We ran r²SCAN+rVV10//rev-vdW-DF2 on the reaction CH* → C* + H* on Si-terminated tetragonal WSi2(112) precovered with 12.1 O per nm² (slab area 1.24 × 10⁻¹⁴ cm² per cell) (remark: not checked against measurements; the surface itself rearranges; the layer rearranges into a higher form than its reference, and a lower one may exist; may include a further rebuilding of the surface) and found that its ΔrE for separately adsorbed species is 0.47 eV.
When the elementary step AlH(CH3)2* → Al(CH3)2* + H* on Al3Sc(111) (Al/Sc termination, CH3 precoverage 8.6 nm⁻²) (slab area 1.16 × 10⁻¹⁴ cm² per cell) is calculated with rev-vdW-DF2 (remark: this method puts whole depositions too far uphill), the ΔrE for separately adsorbed species is 0.02 eV.
We ran RPBE//r²SCAN+rVV10 on the etch step *TiCl + HF(g) → *TiCl-F + H (on 1 O) (HF splitting its H-F bond) on chlorinated rutile TiO2(110) surface with 2.6 terminal and 2.6 bridging Cl atoms per nm² (periodic surface cell, 1.15 nm² in area) (remark: not checked against measurements; includes the strain of a crowded layer; other bonds change too; sensitive to the slab's thickness; the product isn't quite the equation's) and found that its reaction energy with the separated reactants as the zero of energy is -0.46 eV.
When the reaction N2H4* → 2 NH2* on Ru(0001) precovered with 1.3 chd per nm² (1.59 nm² cell, chd: 1,3-cyclohexadiene) is calculated with r²SCAN+rVV10//rev-vdW-DF2 (remark: not checked against measurements; the search may have missed a lower arrangement of the layer), the ΔrE for separately adsorbed species is -1.88 eV.
When the reaction O-H* + O-P(NMe2)2* → (O)2P(NMe2)* + HNMe2 (later ligand exchange; following O-H* + P(NMe2)3 → O-P(NMe2)2* + HNMe2; the grafted P is bonded to one O of the surface) on SiO2 (amorphous, OH coverage 4.1 nm⁻²) (simulation box cross-sectional area: 1.45 nm2) is calculated with rev-vdW-DF2//r²SCAN+rVV10 (remark: not checked against measurements; one patch of a glass that a learned potential made), the E(separated products) − E(initial state) is 0.44 eV, the reaction energy to the adsorbed products, before desorption is -0.43 eV and the energy change on desorption of the product molecule (adsorbed → gas) is 0.88 eV.
We ran r²SCAN+rVV10 on the reaction Ta-O + H2S → Ta-SH + H-O of one molecule with one Ta-O bond in glassy Ta2O5 (a single typical 1.87 Å bond between the attacked Ta (bound to 6 O) and the leaving O (bound to 2 Ta, bond angle 135°)) (remark: this method missed its lab check on reaction energies; a learned potential made the glass; other bonds change too; the search is unsure in glasses with a metal; the molecule splits at another bond first; the attacked bond doesn't fully break) and found that its reaction energy ΔE referenced to the isolated molecule and the bare glass, negative if favorable is 1.35 eV.
We ran rev-vdW-DF2//r²SCAN+rVV10 on the etch step *NH2 + *NH → *N + NH3(g) (NH3 forming from NH2 and a neighbouring NH; once the site has reacted with 3 HCl) on clean TiN(100) surface (periodic surface cell, 1.16 nm² in area) (remark: not checked against measurements; its electronic state is in doubt; the initial surface may have a lower form; the reference surface relaxed to a lower form) and found that its reaction energy to the adsorbed products, before desorption is -1.16 eV.
We ran optB88-vdW//rev-vdW-DF2 on surface reaction Al(CH3O)(CH3)2* → Al(CH3O)(CH3)* + CH3* over Al-terminated D0_23-ZrAl3(110) (remark: this method puts whole depositions too far uphill) and found that its ΔrE for separately adsorbed species is -0.10 eV.
We ran optB88-vdW//rev-vdW-DF2 on the elementary step Mo(PF3)5* → Mo(PF3)4* + PF3* over Mo/Si-terminated MoSi2(110) (tetragonal phase) (remark: this method puts whole depositions too far uphill) and found that its ΔrE for separately adsorbed species is -1.95 eV.
We ran rev-vdW-DF2 on adsorbed CH3C → adsorbed CH2C + adsorbed H on θ-CuAl2(101) with Al/Cu termination (remark: not checked against measurements; the surface itself rearranges) and found that its ΔrE for separately adsorbed species is 0.14 eV.
We ran rev-vdW-DF2 on BF3(ads) → BF2(ads) + F(ads) on the Rh(100) surface (remark: not checked against measurements) and found that its ΔrE for separately adsorbed species is 0.54 eV.
We ran RPBE//r²SCAN+rVV10 on the etch step *Ga + *AsH + HCl(g) + H2O(g) → *Ga-Cl + *AsH-H + H2O(g) (HCl splitting its H-Cl bond over Ga and AsH, with H2O as the proton's relay) on GaAs(110) passivated by one OH on each outermost Ga and one H on each outermost As (periodic surface cell, 1.35 nm² in area) (remark: not checked against measurements; other bonds change too; the surface is metastable, as it has a lower form) and found that its energy of reaction at the most favorable site found, from isolated reactants to desorbed products is 0.67 eV.